Within r²SCAN + spin-orbit coupling, electron carriers in CaNb2F12 [C2] (remark: The electrons are so heavy that they may hop rather than move in bands, which the calculation assumes) is found to have a thermopower S with 1e+18 carriers/cm³ at 600 K of -853 uV/K, a thermopower S with 1e+19 carriers/cm³ at 600 K of -655 uV/K, a thermopower S with 1e+20 carriers/cm³ at 600 K of -456 uV/K and a thermopower S with 1e+21 carriers/cm³ at 600 K of -258 uV/K. Within DFT-r2SCAN, SrRu2O6 [P63/mcm] (at 600 kelvin) is found to have a phonon thermal conductivity of 3.7 W/m-K, a lattice thermal conductivity without isotope scattering of 3.7 W/m-K, a κ_lat (grain size 100 nm) of 3.0 W/m-K, a lattice contribution to the thermal diffusivity of 1.3 mm²/s, a C_V per unit volume of 2.78 MJ/(m³ K) and an anharmonic linewidth/frequency (heat-capacity-weighted, %) of 2.9.